Computed values

With r2SCAN with semicore states, we obtain for a Ga atom (bonded to 4 O at 1.82 to 1.87 Å) in amorphous InGaZnO4 of low density (4.75 g/cm³) (defect-free, quenched sample 2) (remark: such values missed their lab check; a learned potential made the glass) a ⁷¹Ga quadrupole coupling C_Q (eQV_zz/h) of 25.4 MHz.
With PBE0-D3(BJ)//ωB97X-D3(BJ), we obtain for the gas-phase dissociative electron attachment e⁻ + Al(nPr)Cl2 → AlCl2⁻ + nPr (remark: not checked against measurements) a reaction threshold energy from thermochemistry at 0 K of 0.99 eV.
Calculations on a surface Si atom (bonded to 3 Co, and to C of the adsorbate; 0.2 Å above the adsorbate-free surface's top heavy atom) beside intact adsorbed CF on pristine CoSi2(111) terminated by a complete Si–Co–Si triple layer (coverage 0.91 × 10¹⁴ cm⁻²) with RPBE ΔSCF on r2SCAN+rVV10 geometries (remark: its lab check passed, but had no case like this; at best metastable, as a reacted form is lower; a bond of the surface opens) yield a Si 2p3/2 BE (vs. E_F, one-point calibration to experiment) of 99.19 eV and a ΔE_B(Si 2p3/2) relative to the substrate line of -0.30 eV.
Calculations on CaZrO3 crystallized in a perovskite lattice (single-domain Pnma phase at 0 K, lattice fixed at its stress-free parameters, a ≤ b ≤ c in pseudocubic notation) with r2SCAN+rVV10 with PBEsol's Born charges and ε∞ yield a static dielectric constant along a of 49.5, a b-axis static k value of 29.1 and a c-axis static dielectric constant of 29.1.